Computed values

At the DFT (r2SCAN) level, Zr3NbCu8Si8 in P4/mmm shows a density of 6.49 g/cm³, an energy above competing phases of 65 meV/atom, a cohesive energy of 5.01 eV/atom and a states at Fermi level of 0.36 per eV per atom.
According to r2SCAN+rVV10, Al4Sb2Te2Se in Cm has a density of 4.23 g/cm³, an energy above competing phases of 15 meV/atom and a cohesive energy of 3.61 eV/atom.
At the DFT (r2SCAN) level, Ba2AlTaO6 (barium aluminum tantalate) in Fm-3m shows a density of 7.58 g/cm³, an energy above competing phases of 0 meV/atom and a cohesive energy of 6.57 eV/atom.
At the DFT (r2SCAN) level, W2Si3 in I4/mmm shows a density of 10.98 g/cm³, an energy above competing phases of 220 meV/atom, a cohesive energy of 6.05 eV/atom and a states at Fermi level of 0.58 per eV per atom.
In the lab, Cr2B (orthorhombic, Fddd) shows a density of 6.53 g/cm³ (calculated from lattice constants). At the DFT (r2SCAN) level, Cr2B in Fddd (no spin) shows a density of 6.88 g/cm³, a cohesive energy of 4.61 eV/atom and a states at Fermi level of 0.827 per eV per atom.
At the DFT (r2SCAN) level, Rb4BaLa2ThO8 in Cmce shows a density of 5.74 g/cm³, an energy above competing phases of 7 meV/atom and a cohesive energy of 5.37 eV/atom.
According to DFT (r2SCAN), spinel CdSc2Se4 has a density of 4.80 g/cm³, an energy above competing phases of -4 meV/atom and a cohesive energy of 4.38 eV/atom.
Measurements on CoGe (Ni3Sn4 type, C2/m) find a density of 8.24 g/cm³ (pycnometric). At the DFT (PBEsol) level, B20 cobalt monogermanide in P2_13 shows a density of 9.17 g/cm³, an energy above competing phases of 7 meV/atom and a states at Fermi level of 0.25 per eV per atom.